tetragonal PtLaSb in I4$_1$md / HSE06 hybrid DFT (remark: doubtful: it includes the strain energy of another functional's geometry) / formation energy -1.38 eV atom⁻¹